Simulation summary

Task: estimate the rVV10 result for La2YScO6 in R3.
Answer: effective mass of electrons 0.66 m_e

Task: estimate the r²SCAN result for magnesium tungstate in I4$_{1}$/a.
Answer: effective mass of electrons 1.40 m_e

Task: estimate the r²SCAN+D3(BJ) result for monoclinic RbTaOI2Br2 in C2 (remark: doubtful).
Answer: effective mass of electrons 1.26 m_e

Q: What does HSE06 give for MgSn$_{3}$O$_{4}$ in Pmm2?
A: The effective mass of electrons is 0.39 m_e.

Q: What does r²SCAN give for Li2AlO2F in P-3m1?
A: The effective mass of electrons is 0.58 m_e.

Task: estimate the HLE16 result for In$_{3}$AlP$_{3}$Sb in Cm.
Answer: effective mass of electrons 0.10 m_e

Task: estimate the r²SCAN result for MgCd$_{3}$SeTe$_{3}$ in Pmm2.
Answer: effective mass of electrons 0.12 m_e

Q: What does WC give for BaCaZnAs$_{2}$ in Cmc2$_{1}$?
A: The effective mass of electrons is 0.28 m_e.